Computed values

β-Ga2O3 [C2/m], Ca on Ga's site next to a vacancy of O, on the Ga site with 4 O neighbours at a mean 1.84 Å and the O site with 3 Ga neighbours at a mean 1.91 Å, net spin 2 μB at charge +3 and 1 μB at charge +2; HISS; ΔQ (+3/+2) 3.03 amu^½ Å; largest shift in atomic position between the relaxed +3 and +2 charge states 0.25 Å
first-order saddle point on the gas-phase protolysis pathway from Pt(CH3)I(CO)2 + HI to PtI2(CO)2 + CH4, singlet path; ωB97X-D3(BJ); interatomic distance R(H-C) of the incipient bond 1.44 Å; MBO of the forming H–C bond 0.35
OH-terminated α-cristobalite SiO2(101) with 4.9 single Si-OH groups per nm², loss peak (mostly the O-H stretch of weakly hydrogen-bonded OH bonded to Si) in the infrared difference spectrum (after less before, reacting groups only, field normal to the surface, 20 cm-1 line width) of the step O-SiH2I* + H2O → O-SiH2(OH)* + HI (earlier: SiH2I2 binds at O-H and loses I as HI), 1.6 nm² cell; r2SCAN+rVV10 (remark: not checked against measurements; the product may have lower forms); IIR lost per cell (one line of equal height) 130 km/mol
Si(GeH3)3–OH + H2O (aqueous Si–O cleavage, SiGe cluster model), 3 further explicit waters, in pure water, associative path; ωB97M-V/C-PCM//B3LYP-D4 (remark: this method missed its lab check; in ωB97M-V/SMD it lies below a neighboring minimum, so is no barrier from that side; the vibrations don't confirm a saddle); relative Gibbs energy of TS1 (Si-O bond forming and H transfer, 25 °C, separated reactants taken as zero) 87.8 kJ mol⁻¹
Si3H8* on Si-terminated C54-TiSi2(111) with 10.3 preadsorbed CH3* per nm², 1.36 nm² cell; rev-vdW-DF2 (remark: the surface itself rearranges; it may split as it lands; the layer has a lower arrangement that the search missed; may include a further rebuilding of the surface); longest silicon-hydrogen bond length in the adsorbate 1.50 Å; intramolecular Si–Si bond length of the adsorbed species 2.35 Å
first saddle point on the reaction path for Al–N bond rupture by HCl in water-solvated Al(OH)F(H2O)-NHAl(OH)2(H2O) (cluster model for AlN), 3 further explicit waters, etchant at 1 mol/L, its parts already together, a path on which the metal first binds the new group; at this point: Al-Cl forms; B3LYP-D4/C-PCM; Al-N bond distance (bond to the leaving group) 1.922 Å; magnitude of the imaginary vibrational frequency 60 cm^-1; aluminum–chlorine separation along the forming bond 3.141 Å; bond angle between the attacking and departing groups 159 °
adsorbate-free (1-102) surface of alpha-phase Al2O3, etch step *AlBr + HBr(g) → *AlBr-Br + H (on 1 O), where Br is shared with Al (HBr splitting its H-Br bond; once the site has reacted with 1 HBr), 1.22 nm² cell; r2SCAN+rVV10; length of the new aluminum–bromine bond in the reaction product 2.37 Å
gaseous pyrrolidine, N atom (bonded to H and 2 C), isolated molecule; all-electron r2SCAN ΔSCF on r2SCAN+rVV10 geometries; ΔEB(N 1s) relative to N bound to 3 H in NH3(g) -0.97 eV
amorphous In-Zn oxide (In:Zn = 2:1), O atom (bonded to 2 In and 2 Zn; 3.45 Å from the defect) at an O vacancy holding one H (charge +1; as H on metal; the missing O was bonded to 2 In and 1 Zn; nearest metals Zn at 1.8 Å, In at 2.1 Å, In at 2.6 Å, In at 3.7 Å and Zn at 3.8 Å); r2SCAN meta-GGA (remark: such values missed their lab check; a learned potential made the glass; includes a lasting rearrangement of the glass; the sign means little, as η is near 1); ¹⁷O NMR quadrupolar coupling parameter C_Q -2.65 MHz; EFG asymmetry parameter η 0.91
β-Si3N4(0001) covered with NH2 (6.0 nm⁻²) and NH (6.0 nm⁻²), band of the scissor of NH2 bonded to Ru and Si (one mode per cell) at the reacting site after the step Ru(chd)(CO)3 → Ru(chd)(CO)2* + CO (chd = 1,3-cyclohexadiene), 1.5 nm² cell; GGA-PBEsol (remark: such values missed their lab check in r2SCAN+rVV10; the product may have lower forms); harmonic frequency 1523 cm^-1
C interstitial near the amorphous HfO2/amorphous InGaZn4O7 interface, 1.1 Å into the amorphous InGaZn4O7 from interface 2, bonded to 3 O at charge +4, bonded to 1 In + 2 O at charge 0; r2SCAN meta-GGA (remark: one site in one model; one charge is only metastable; includes a wider rearrangement of the stack; the defect moves or rebonds away from this site; not converged with the cell's size; its depth differs with its charge; the same calculation in HSE06 missed its lab check); Et − Ev (+2/+1), a-InGaZn4O7 3.23 eV
fluorinated rutile SnO2 (110) facet with 9.3 × 10¹⁴ F atoms/cm², ligand transfer F* + SiHCl(CH3)2 → Cl* + SiHF(CH3)2, which hands Cl to a top Sn atom (originally bonded to 5 O and 1 F), 1.29 nm² cell; HSE06-D3(BJ)//r2SCAN+rVV10 (remark: r2SCAN+rVV10 missed its lab check on barriers; a lower path may exist; sensitive to the slab's thickness); ΔE‡ relative to the adsorbed state 1.17 eV; apparent activation barrier relative to the separated reactants 0.65 eV; Ea,rev (from the adsorbed products) 1.87 eV; overall barrier height with desorption, max(Ej − Ei) for state j after state i 1.17 eV
monoclinic HfO2 [P21/c], W on Hf's site next to Y on Hf's site, charge -1, spin 1, about C1 symmetry; HSE06 hybrid DFT; combined contribution of all hafnium atoms to the net spin magnetisation 0.06 electrons; combined contribution of all oxygen atoms to the net spin magnetisation 0.43 electrons; combined contribution of all tungsten atoms to the net spin magnetisation 1.50 electrons; combined contribution of all yttrium atoms to the net spin magnetisation 0.00 electrons
reaction MeCpH* → (MeCp)* + H* on Hf/N-terminated HfN(100), MeCpH: 1-methylcyclopentadiene; rev-vdW-DF2 (remark: this method missed its lab check); activation energy (Ea) relative to the adsorbed reactant state 0.65 eV; transition-state energy referenced to the vapour-phase reactant -1.01 eV
rocksalt MgO, N–N defect pair (NO–NO), in its lowest form at each charge; r2SCAN meta-GGA (remark: the supercell may bias an open shell's anisotropy; not checked against measurements); lowest (most negative or least positive) strain derivative of the formation energy among defect orientations, (001) biaxial tension, charge state +2, Fermi level at the valence band maximum -260 meV/%; (dE_f/dε_∥)_max over orientations, (001) biaxial strain, tension positive, q = +2, EF = E_VBM -188 meV/%; lowest slope of formation energy vs. tensile strain among defect orientations, uniaxial stress along [110], charge +2, Fermi level at the valence band maximum -230 meV/%; max. dE_f/dε over orientations (uniaxial stress ∥ [110], tensile ε > 0, q = +2, EF = E_VBM) -16 meV/%
Pd [Fm-3m], interstitial F, most stable site, F next to 4 Pd, F taken from F2 gas; r2SCAN meta-GGA (remark: not checked against measurements; run without spin, though r2SCAN would give the crystal moments); solution energy E_sol excluding zero-point energy 0.95 eV; zero-point-corrected energy of solution ΔE_sol 0.98 eV
amorphous Ga-Zn-O with Ga:Zn = 1:1, defect-free; HSE06 on r2SCAN geometries (remark: such values missed their lab check; a learned potential made the glass); mean size of the quadrupole coupling C_Q of ⁶⁷Zn, highest of 8 quenched samples 24.0 MHz; 1σ sample-to-sample spread in the mean absolute ⁶⁷Zn quadrupolar coupling constant C_Q across 8 quenched samples 1.2 MHz; average magnitude of the ⁷¹Ga quadrupole coupling constant C_Q, mean of 8 quenched samples 16.4 MHz; gallium-71 mean absolute C_Q (min of 8 quenched samples) 14.5 MHz; gallium-71 mean absolute C_Q (max of 8 quenched samples) 17.5 MHz; 1σ inter-sample scatter of the mean ⁷¹Ga NQCC magnitude, C_Q, over 8 quenched models 1.0 MHz
ordered Hf0.5Zr0.5O2 [Pc], Y–H defect pair (Y_Hf–H_i), polar orthorhombic phase, Hf and Zr in alternate (001) planes, charge -2, atom: Hf with 7 O at 2.08 to 2.37 Å and 1 H at 2.09 Å, 2.1 Å from the defect; r2SCAN meta-GGA; ground-state Bader charge of Hf 2.60 e; defect-induced change in the Bader charge on hafnium -0.06 e
thermal ALD of CoAl on Al/Co-terminated CoAl(110) from Co(acac)3, then Al(CH3)3, then H2, doses: 10 Pa for 2 s then 100 Pa for 10 s then 100 Pa for 10 s, with 5 s purges, acac: acetylacetonate; a mean-field microkinetic model on rev-vdW-DF2 (worse than guessing on published processes) (remark: this model missed its lab check; the model has no sink for the precursor's carbon, so any that stays limits growth; the cycles deposit an excess of the co-reactant's metal, with solid Al4C3 favoured); net growth per cycle (GPC) of Co at 300 °C 0.016 atoms/nm²
bare Si(100), with buckled dimers (p(2×2)), band of the rock of CH3 bonded to N (mixed with the bend of CH bonded to two C and Hf; antisymmetric N-C stretch of CH3 bonded to N; the 2nd highest in wavenumber of 3 such; 8 modes per cell) at the reacting site after the step HfCp(NMe2)3 → Hf(C5H5)(NMe2)2* + NMe2*, 1.2 nm² cell; GGA-PBEsol (remark: the product may have lower forms); intensity-weighted average harmonic wavenumber 1101 cm^-1
gaseous GaCl2(OH), name: dichloro(hydroxo)gallium; binary-encounter-Bethe (BEB) theory on G0W0 levels//ωB97X-D3(BJ) (remark: not checked against measurements); electron energy at the peak of the ionisation cross section 80 eV
reaction AlI3* → AlI2* + I* on Al-terminated θ-CuAl2(001) precovered with 2.2 Me-amd per nm², 1.83 nm² cell, Me-amd: N,N'-dimethylacetamidinate; optB88-vdW//rev-vdW-DF2 (remark: the same calculation in rev-vdW-DF2 missed its lab check on clean surfaces' barriers; the layer has a lower arrangement that the search missed; the layer rearranges into a higher form than its reference, and a lower one may exist); transition-state energy referenced to the vapour-phase reactant -2.33 eV
dissociation of adsorbed MoF6 into adsorbed MoF5 and F on H-covered, Si-terminated tetragonal MoSi2(112) (7.3 H nm⁻²), 1.24 nm² cell; harmonic transition-state theory on RPBE//rev-vdW-DF2 (remark: the layer rearranges into a higher form than its reference, and a lower one may exist; a ligand has nearly left the adsorbed molecule; the surface itself rearranges; the saddle is mainly another motion than the bond's breaking; may be too fast, as any rise to the separated fragments isn't counted); base-10 logarithm of the forward reaction rate constant in s⁻¹ at 200 °C 7.4; base-10 logarithm of the forward reaction rate constant in s⁻¹ at 300 °C 8.3; base-10 logarithm of the forward reaction rate constant in s⁻¹ at 400 °C 8.9
non-crystalline In–Ga–Zn oxide with [In]:[Ga]:[Zn] = 2:1:3, O atom (neighbours Zn at 1.85 Å (which has 4 O), Zn at 1.91 Å (4 O), Zn at 1.94 Å (4 O); 3.01 Å from the defect) at an O vacancy holding one H (charge -1; as H on metal; the missing O was bonded to 2 In, 1 Ga and 1 Zn; nearest metals In at 2.0 Å, In at 2.2 Å, Zn at 2.5 Å, Ga at 3.0 Å and Zn at 3.1 Å); r2SCAN ΔSCF (remark: not checked against measurements; a learned potential made the glass; metals trap two of the electrons, and in HSE06 such forms are almost never as stable as charge +1; without the cell's charged background, about 0.2 eV higher per unit of positive charge); O 1s XPS binding energy shift vs. the mean over O atoms in the defect-free film -0.61 eV
V_O–F complex near the SiO2/polar Al0.25Ga0.75N interface, 1.0 Å into the amorphous SiO2 from interface 1, the metal face, (0001), of Al0.25Ga0.75N against SiO2; r2SCAN meta-GGA (remark: one site in one model; one charge is only metastable; the same calculation in HSE06 missed its lab check); +1/0 CTL relative to the Al0.25Ga0.75N VBM 3.04 eV
a shorted capacitor of wurtzite Al0.67Sc0.33N (0001) between Ir(111) electrodes, 8 cation planes thick, ordered alloy with zigzag chains of the rarer cation, fcc Ir strained to fit the film, abrupt single-domain model, polarized from bottom to top, with one N moved from the film's outermost layer into the electrode at the top interface, one per 55 Å², neutral cell, planes counted from the interface that the polarization points away from; r2SCAN+rVV10 (remark: not checked against measurements); out-of-plane polar displacement of cations relative to anions in cation layer 1 0.46 Å; out-of-plane polar displacement of cations relative to anions in cation layer 2 0.50 Å; out-of-plane polar displacement of cations relative to anions in cation layer 3 0.49 Å; out-of-plane polar displacement of cations relative to anions in cation layer 4 0.49 Å; out-of-plane polar displacement of cations relative to anions in cation layer 5 0.50 Å; out-of-plane polar displacement of cations relative to anions in cation layer 6 0.49 Å
non-crystalline In–Ga–Zn oxide with [In]:[Ga]:[Zn] = 4:1:1, Ga atom (bonded to 4 O; 2.46 Å from the defect) at interstitial H (charge -1; as a hydroxyl; nearest metals In at 2.4 Å, Ga at 2.5 Å, In at 2.5 Å, In at 2.6 Å and Zn at 2.7 Å); HSE06 on r2SCAN geometries (remark: such values missed their lab check; a learned potential made the glass; it may ionize in a larger cell; metals trap two of the electrons, and in HSE06 such forms are almost never as stable as charge +1; includes a lasting rearrangement of the glass; the sign means little, as η is near 1); nuclear quadrupole coupling constant C_Q of ⁷¹Ga -4.6 MHz
(110) RuAl with 1.0 F nm⁻² on its terrace, etch step *RuF + *F → RuF2(g) (the Ru is an adatom, and takes F from the terrace), 1.00 nm² cell; rev-vdW-DF2//r2SCAN+rVV10 (remark: not checked against measurements; its electronic state is in doubt; r2SCAN+rVV10's magnetism here may be an artefact; the product is barely a minimum); Ea,rev (from the adsorbed products) 0.01 eV
the aqueous cleavage of the Si-O bond of Si(NH2)3-OSiH3 (a cluster model of silicon oxynitride) by H2F3⁻, 3 further explicit waters, etchant at 1 mol/L, associative path; PBE0-D3(BJ)/SMD//B3LYP-D4 (remark: this method missed its lab check); free energy of the pre-reaction complex with respect to the isolated reactants at 25 °C -0.3 kJ mol⁻¹; relative Gibbs energy of TS1 (Si-F bond forming and H transfer, 25 °C, separated reactants taken as zero) 24.2 kJ mol⁻¹; G_rel of the 1st intermediate (adduct, T = 25 °C, referenced to separated reactants) -38.8 kJ mol⁻¹; Gibbs free energy of TS2 (2 H transfers) relative to the separated reactants at 25 °C -19.2 kJ mol⁻¹; second-intermediate free energy referenced to the free reactants (adduct, 25 °C) -45.9 kJ mol⁻¹; free energy of the third transition state (Si–O bond forming, hydrogen transfer) with respect to the isolated reactants at 25 °C 1.2 kJ mol⁻¹
cubic Ru [Fm-3m], in tension along [210], other stresses relaxed; r2SCAN meta-GGA (remark: past the first instability in r2SCAN); strain energy at 7.5% tensile strain 88.3 meV atom⁻¹; strain energy at 10% tensile strain 149.9 meV atom⁻¹; strain energy at 12.5% tensile strain 222.0 meV atom⁻¹; strain energy at 15% tensile strain 300.7 meV atom⁻¹; strain energy at 16.1% tensile strain 336.3 meV atom⁻¹; strain energy at 17.5% tensile strain 381.3 meV atom⁻¹
[Ce(C6H4O2)2(H2O)4]⁻ anion in water, distorted dodecahedral, doublet, ligand bound by 4 phenolic O; ligand, in any protonation state: catecholate; B3LYP-D4/C-PCM with no outer waters; shortest bond length from Ce to the ligand's phenolic O 2.338 Å; longest bond length from Ce to the ligand's phenolic O 2.499 Å; distance from Ce to the nearest coordinated water oxygen 2.683 Å; longest Ce–OH2 bond length 2.843 Å
C2H2* dissociation to 2 CH* on the Al termination of Ni2Al3(10-11); RPBE//rev-vdW-DF2; activation energy (Ea) relative to the adsorbed reactant state 1.95 eV; transition-state energy referenced to the vapour-phase reactant -0.33 eV